TiIrSi₂ (Pmn2₁, no. 31), (100) surface plane, 5.9 Å thick layer
functional: r2SCAN meta-GGA
density of states within about 0.2 eV of the Fermi energy: 0.574 states/eV per atom

germanium telluride, Sb_Ge center in a sheet, Sb doping level: 25%
functional: DFT (PBE)
height difference Δz between the highest and lowest atoms: 2.954 Å
⟨d⟩ from the doped site to its 3 NNs: 2.999 Å
ΔA_atom/A_atom: 5.621 %

Ga₂NAs (R3m, no. 160), Si_As center, substituted fraction x = 1/7
functional: vdW-DF-C09
density of states within about 0.4 eV of the Fermi energy: 0.158 states/eV per atom

gallium nitride, (110) film, ca. 8 Å thick, outermost gallium exchanged for boron
functional: DFT (PBE)
electron affinity: 5.03 eV

CsLiBr2 (P4/nmm), neutral Li vacancy, 32-atom cell
functional: RPBE
remark: doubtful
total magnetic moment per cell: 0.268 μB
max. atomic spin moment m_s: 0.120 μB

MgRuSn4 (I4/mcm), neutral Ru vacancy, 24-atom cell, from the pure elements
functional: DFT (PBE)
formation energy E_f: 1.99 eV

Ti2GaAl (Pmmm), (110) surface, 4.6 Å film
functional: DFT (PBE)
density of states within about 0.2 eV of the Fermi energy: 1.581 states/eV per atom

WMoSeTe₃ (P3m1, no. 156)
functional: rev-vdW-DF2
unit-cell parameter a: 3.474 Å
c lattice constant: 13.84 Å
theoretical density: 8.512 g cm⁻³
mean nearest-neighbour (NN) spacing: 2.674 Å
average bond length from Te to its 3 closest atoms: 2.725 Å